1. In2Al3GaSe6 (Cm): r²SCAN+D3(BJ) electron effective mass 0.34 m_e
2. Ge4Zn2O4BrCl3 (P1): rev-vdW-DF2 electron effective mass 0.53 m_e
3. Sb4Te3SeBr4 (P3m1): SCAN+rVV10 electron effective mass 0.23 m_e
4. SnPt2O6 (C2/m), 2D form, thickness 1 layer: r²SCAN+D3(BJ) (remark: doubtful) electron effective mass 1.35 m_e
5. Cd2TaNbO7 (Cm): r2SCAN meta-GGA electron effective mass 0.72 m_e
6. Ti6Si2CF6 (P-31m): r²SCAN+D3(BJ) electron effective mass 0.91 m_e
7. Rb2NbO3F (I4mm): r2SCAN meta-GGA (remark: doubtful) electron effective mass 0.46 m_e
8. Ti2Ni2AlBi (I-42d): HSE06 hybrid DFT electron effective mass 0.55 m_e
9. Mo2S2SeTe (Cm): rMGGAC electron effective mass 0.63 m_e
10. CsCrTe2 (R-3m): r²SCAN+rVV10 electron effective mass 0.31 m_e
11. Ag2CdSiS2Se2 (P1): r2SCAN meta-GGA electron effective mass 0.17 m_e
12. GeBiTe3 (P-31m), 2D form, layer count 3: HSE06+D3(BJ) electron effective mass 0.11 m_e
13. Sn3SiS4Te4 (P1): r²SCAN+D3(BJ) electron effective mass 0.57 m_e
14. Ca2Pb2Te3S (I4/mmm): MS0 electron effective mass 0.13 m_e
15. PbGe2Br6 (C2/m), sheet, 3 layers: HSE06 hybrid DFT electron effective mass 0.30 m_e
16. ordered BeSiAs1.5P0.5 (Pm): DFT (PBEsol) (remark: doubtful) electron effective mass 0.31 m_e
17. ZrSn2PtSe8 (C2): r2SCAN meta-GGA electron effective mass 0.71 m_e
18. gallium sesquiselenide (C2/m), 2D form, layer count 2: r²SCAN+D3(BJ) electron effective mass 0.21 m_e
19. LiSb3O4Cl2 (Amm2): r²SCAN+rVV10 electron effective mass 0.56 m_e
20. YTaIr2Sb2 (Pmn21): r2SCAN meta-GGA electron effective mass 0.71 m_e
21. Cs2Rb2OAt2 (I4/mmm): optB86b-vdW electron effective mass 0.29 m_e
22. Sn2PtSe6 (R-3), 2D form, thickness 1 layer: HSE06 hybrid DFT electron effective mass 0.58 m_e
23. Sn2PtS4Se2 (Cm): GLLB-SC electron effective mass 0.80 m_e
24. Ag2AuVSe4 (P-42m): AM05+U electron effective mass 1.72 m_e
25. CsCuS (Cmcm): optPBE-vdW electron effective mass 0.45 m_e
26. ordered Ba0.2Ca0.8Te0.4Se0.6 (Cm): DFT (PBEsol) (remark: doubtful) electron effective mass 0.37 m_e
27. CuAg3N4C4O4 (P-1): TM electron effective mass 0.74 m_e
28. CdZn2HgSe4 (I-4): TASK electron effective mass 0.13 m_e
29. ordered In0.75Ga0.25Te0.5Se0.5 (Pm): MVS electron effective mass 0.27 m_e
30. Li4Sr4Bi3Sb (I4mm): r²SCAN+rVV10 (remark: doubtful) electron effective mass 0.53 m_e
31. LiCuAg2Cl4 (I-42m): rSCAN electron effective mass 0.37 m_e
32. ordered K2SiAs1.5P0.5 (Cm): PBEsol+D3(BJ) electron effective mass 0.77 m_e